Simulation summary

According to HSE12s, Ag substituting for Cu in AuCuGa2O4 [P-6m2] (1 in 4) has a theoretical widest gap in the density of states around EF of 1.585 eV and a theoretical energy separation between the highest filled and lowest empty states of 1.585 eV.
According to HISS, a (110)-oriented surface of Al2 Si1 Te1 [I4̄2d] (14.7 Å film) (remark: doubtful: it includes the strain energy of another functional's geometry) has an E_surf of 0.78 J/m^2.